DFT results

crystal	symmetry	functional	calculated VBM–CBM gap [eV]
antifluorite Li2Te	Fm-3m	GW (G₀W₀@PBE)	3.71
ordered Ba0.5Sr0.5HfO3	Pmm2, no. 25	PBE+rVV10L	3.60